First-principles data

orthorhombic NbMnAs [Pnma] was studied in r2SCAN+SOC, where its magnetocrystalline anisotropy coefficient equals 0.072 MJ/m³ and its E_MAE equals 0.020 meV per magnetic atom.
tetragonal Co2MnGe [P4/mmm] was studied in r2SCAN+SOC, where its magnetocrystalline anisotropy coefficient equals 0.017 MJ/m³, its E_MAE equals 0.0017 meV per magnetic atom, its magnetic anisotropy field HK equals 0.035 T, its magnetic hardness parameter κ equals 0.12 and its upper limit of the energy product equals 34 kJ/m³.
Within r2SCAN+SOC, rhombohedral FeNi2Al4 [R-3m] is found to have a magnetocrystalline anisotropy coefficient of 0.021 MJ/m³ and an E_MAE of 0.012 meV per magnetic atom.
Within r2SCAN+SOC, monoclinic NiPt2Cu2 [C2/m] is found to have a magnetocrystalline anisotropy coefficient of 1.35 MJ/m³, an E_MAE of 0.55 meV per magnetic atom, a magnetic anisotropy field HK of 16 T and an upper limit of the energy product of 9 kJ/m³.
orthorhombic NiPd [Pmma] was studied in r2SCAN+SOC, where its magnetocrystalline anisotropy coefficient equals 0.042 MJ/m³ and its E_MAE equals 0.0068 meV per magnetic atom.
Within r2SCAN+SOC, tetragonal MnCo2Ru [P4/mmm] is found to have a magnetocrystalline anisotropy coefficient of -0.63 MJ/m³ and an E_MAE of -0.065 meV per magnetic atom.
Within r2SCAN+SOC, orthorhombic LiBa3Ru2O9 [Cmcm] is found to have a magnetocrystalline anisotropy coefficient of 1.53 MJ/m³ and an E_MAE of 0.98 meV per magnetic atom.
Within r2SCAN+SOC, SrNi2AsN [Cmcm] is found to have a magnetocrystalline anisotropy coefficient of 0.58 MJ/m³ and an E_MAE of 0.13 meV per magnetic atom.
Within r2SCAN+SOC, tetragonal Ba4Sb2N [I4/mmm] is found to have a magnetocrystalline anisotropy coefficient of 0.034 MJ/m³ and an E_MAE of 0.053 meV per magnetic atom.
Within r2SCAN+SOC, cubic Ba2CrTaO6 [Fm-3m] is found to have a magnetocrystalline anisotropy coefficient of -0.029 MJ/m³ and an E_MAE of -0.024 meV per magnetic atom.
Within r2SCAN+SOC, tetragonal VRh4Zn2Sn [P4/mmm] is found to have a magnetocrystalline anisotropy coefficient of -0.52 MJ/m³ and an E_MAE of -0.37 meV per magnetic atom.
FeCo6Pt [C2/m] was studied in r2SCAN+SOC, where its magnetocrystalline anisotropy coefficient equals 1.17 MJ/m³, its E_MAE equals 0.097 meV per magnetic atom, its magnetic anisotropy field HK equals 1.6 T, its magnetic hardness parameter κ equals 0.67 and its upper limit of the energy product equals 655 kJ/m³.
Within r2SCAN+SOC, Y2Fe2B2C [C2/m] is found to have a magnetocrystalline anisotropy coefficient of 0.082 MJ/m³ and an E_MAE of 0.024 meV per magnetic atom.
Within r2SCAN+SOC, monoclinic CoNi2Ir [P2/m] is found to have a magnetocrystalline anisotropy coefficient of 2.45 MJ/m³, an E_MAE of 0.24 meV per magnetic atom, a magnetic anisotropy field HK of 6.4 T, a magnetic hardness parameter κ of 1.83 and an upper limit of the energy product of 182 kJ/m³.
Within r2SCAN+SOC, orthorhombic Cr3GeN [Cmcm] is found to have a magnetocrystalline anisotropy coefficient of 0.024 MJ/m³ and an E_MAE of 0.0031 meV per magnetic atom.
rhombohedral VMnRu4Si2 [R-3m] was studied in r2SCAN+SOC, where its magnetocrystalline anisotropy coefficient equals 0.18 MJ/m³, its E_MAE equals 0.11 meV per magnetic atom, its magnetic anisotropy field HK equals 1.0 T, its magnetic hardness parameter κ equals 1.07 and its upper limit of the energy product equals 38 kJ/m³.
Within r2SCAN+SOC, tetragonal Co2Rh9Zn [P4/mmm] is found to have a magnetocrystalline anisotropy coefficient of -0.20 MJ/m³ and an E_MAE of -0.099 meV per magnetic atom.
Within r2SCAN+SOC, trigonal Ti3FeCo2 [P-3m1] is found to have a magnetocrystalline anisotropy coefficient of 0.019 MJ/m³, an E_MAE of 0.0031 meV per magnetic atom, a magnetic anisotropy field HK of 0.18 T, a magnetic hardness parameter κ of 0.57 and an upper limit of the energy product of 14 kJ/m³.
tetragonal Ti8CoAg3 [P4/mmm] was studied in r2SCAN+SOC, where its magnetocrystalline anisotropy coefficient equals -0.0009 MJ/m³ and its E_MAE equals -0.0012 meV per magnetic atom.
orthorhombic LiPbCrO4 [Imma] was studied in r2SCAN+SOC, where its magnetocrystalline anisotropy coefficient equals 0.053 MJ/m³ and its E_MAE equals 0.028 meV per magnetic atom.
triclinic InSnVF6 [P1] was studied in r2SCAN+SOC, where its magnetocrystalline anisotropy coefficient equals 0.011 MJ/m³ and its E_MAE equals 0.0096 meV per magnetic atom.
Within r2SCAN+SOC, orthorhombic CrFeB2 [Pmc21] is found to have a magnetocrystalline anisotropy coefficient of 0.20 MJ/m³, an E_MAE of 0.021 meV per magnetic atom, a magnetic anisotropy field HK of 0.41 T, a magnetic hardness parameter κ of 0.40 and an upper limit of the energy product of 273 kJ/m³.
Within r2SCAN+SOC, tetragonal V5W4Mn [P4/mmm] is found to have a magnetocrystalline anisotropy coefficient of -0.36 MJ/m³ and an E_MAE of -0.11 meV per magnetic atom.
Within r2SCAN+SOC, hexagonal Ti3FePd2Al3 [P-62m] is found to have a magnetocrystalline anisotropy coefficient of -0.16 MJ/m³.
ScFe4Si2 [Pnnm] was studied in r2SCAN+SOC, where its magnetocrystalline anisotropy coefficient equals 0.32 MJ/m³ and its E_MAE equals 0.047 meV per magnetic atom.
Within r2SCAN+SOC, V5Mo4Pd [P4/mmm] is found to have a magnetocrystalline anisotropy coefficient of 0.078 MJ/m³ and an E_MAE of 0.035 meV per magnetic atom.
Within r2SCAN+SOC, trigonal NaBiMnCl6 [P-31c] is found to have a magnetocrystalline anisotropy coefficient of 0.0025 MJ/m³ and an E_MAE of 0.0037 meV per magnetic atom.
Fe2Ni3 [Fdd2] was studied in r2SCAN+SOC, where its magnetocrystalline anisotropy coefficient equals 0.18 MJ/m³, its E_MAE equals 0.013 meV per magnetic atom, its magnetic anisotropy field HK equals 0.26 T, its magnetic hardness parameter κ equals 0.28 and its upper limit of the energy product equals 304 kJ/m³.
Y2FeCoSi2 [P-4m2] was studied in r2SCAN+SOC, where its magnetocrystalline anisotropy coefficient equals 0.12 MJ/m³ and its E_MAE equals 0.041 meV per magnetic atom.
monoclinic Ni5Pt2Ga2 [C2/m] was studied in r2SCAN+SOC, where its magnetocrystalline anisotropy coefficient equals 0.80 MJ/m³, its E_MAE equals 0.18 meV per magnetic atom, its magnetic anisotropy field HK equals 8.9 T, its magnetic hardness parameter κ equals 4.41 and its upper limit of the energy product equals 10 kJ/m³.
Hf4VSn3 [I4/mcm] was studied in r2SCAN+SOC, where its magnetocrystalline anisotropy coefficient equals 1.06 MJ/m³ and its E_MAE equals 1.1 meV per magnetic atom.
Within r2SCAN+SOC, Mn3Rh4Ga [I4/mmm] is found to have a magnetocrystalline anisotropy coefficient of 0.91 MJ/m³ and an E_MAE of 0.21 meV per magnetic atom.